{"formula": "ordinary Si-Si bond in the interfacial region of SiO2 on relaxed Si0.25Ge0.75(001)", "case": "1.3 Å into the Si0.25Ge0.75 from interface 2, at a site bonded to 1 Ge + 2 O + 1 Si, Fermi level at the VBM of Si0.25Ge0.75", "xc": "hybrid DFT (HSE06)", "remark": "one site in one model; not checked against measurements", "E_form in charge state q = 0, referenced to the as-built neutral configuration [eV]": 0.00}